PET-OMat-S (machine-learned potential) gives ZnIn$_{2}$Se$_{3}$S (#8) a ΔE$_{f}$ of -0.61 eV per atom.
MACE-MPA-0 (machine-learned potential) predicts that VW3 (Fm-3m) has a ΔE$_{f}$ of -0.09 eV per atom.
DFT-PBEsol gives rock-salt TaC (#225) a ΔE$_{f}$ of -0.69 eV per atom. As measured, it has a formation enthalpy of -34 kcal/mol (cubic face-centered).
DFT (LDA) predicts that CoNi$_{2}$Zn (#139) (remark: doubtful: it includes the strain energy of another functional's geometry) has a ΔE$_{f}$ of -0.04 eV per atom.
SG4 gives Bi2Sb2Se3Te3 (P2/m) (remark: doubtful: it includes the strain energy of another functional's geometry) a ΔE$_{f}$ of -0.22 eV per atom.
optB86b-vdW predicts that Hf$_{2}$Ni$_{2}$GaBi (#122) (remark: doubtful: it includes the strain energy of another functional's geometry) has a ΔE$_{f}$ of -0.49 eV per atom.
RPA@r²SCAN gives Nb$_{2}$Ta$_{2}$VAl (#12) a ΔE$_{f}$ of -0.01 eV per atom.
mBEEF gives ordered Sn$_{0.5}$Si$_{0.3}$Ge$_{0.2}$ (#8) (remark: doubtful: it includes the strain energy of another functional's geometry) a ΔE$_{f}$ of 0.14 eV per atom.
DFT (r2SCAN) predicts that HfPdSi (#11) has a ΔE$_{f}$ of -0.98 eV per atom.
rSCAN gives Cs$_{2}$La$_{2}$SnPbF$_{12}$ (#143) (remark: doubtful: it includes the strain energy of another functional's geometry) a ΔE$_{f}$ of -3.51 eV per atom.
DFT-PBEsol predicts that IrNi$_{3}$CuAl$_{5}$ (#99) has a ΔE$_{f}$ of -0.64 eV per atom.
hybrid DFT (HSE06) gives Rh$_{2}$ZnIn$_{5}$ (#84) (remark: doubtful: it includes the strain energy of another functional's geometry) a ΔE$_{f}$ of -0.48 eV per atom.
BEEF-vdW gives ordered MoTa$_{1.5}$Nb$_{0.5}$AlC$_{3}$ (#6) (remark: doubtful: it includes the strain energy of another functional's geometry) a ΔE$_{f}$ of -0.23 eV per atom.
MACE-MPA-0+D3(BJ) (machine-learned potential) gives ordered Cd$_{0.5}$Zn$_{0.5}$O (#33) a ΔE$_{f}$ of -1.36 eV per atom.
DFT (LDA) predicts that Ni$_{6}$Cu$_{3}$Sn$_{2}$Sb (#164) (remark: doubtful: it includes the strain energy of another functional's geometry) has a ΔE$_{f}$ of -0.16 eV per atom.
DFT-PBEsol gives HfNb$_{3}$C$_{2}$N$_{2}$ (#8) a ΔE$_{f}$ of -1.04 eV per atom.
DFT (LDA) predicts that HfNb$_{2}$Si$_{2}$ (#127) (remark: doubtful: it includes the strain energy of another functional's geometry) has a ΔE$_{f}$ of -0.79 eV per atom.
r²SCAN+rVV10 gives ordered Cu$_{3}$Zn$_{0.5}$Cd$_{0.5}$Sn$_{2}$O$_{6}$ (#107) a ΔE$_{f}$ of -0.93 eV per atom.
DFT-PBEsol gives SrCuNiF$_{6}$ (#5) a ΔE$_{f}$ of -2.33 eV per atom.
r²SCAN+D3(BJ)-ATM predicts that Nb2WTiO8 (Cmmm) (remark: doubtful: it includes the strain energy of another functional's geometry) has a ΔE$_{f}$ of -2.71 eV per atom.
hybrid DFT (HSE06) gives La5PAs4 (Immm) (remark: doubtful: it includes the strain energy of another functional's geometry) a ΔE$_{f}$ of -1.80 eV per atom.
WC gives Ba$_{2}$LaFeO$_{6}$ (#225) (remark: not the ground state) a ΔE$_{f}$ of -2.62 eV per atom.
DFT-PBEsol gives Ba$_{2}$Ga$_{2}$O$_{5}$ (#12) a ΔE$_{f}$ of -2.33 eV per atom.
DFT-PBEsol predicts that Ca6CuPdGa6Sn4 (P-62m) has a ΔE$_{f}$ of -0.55 eV per atom.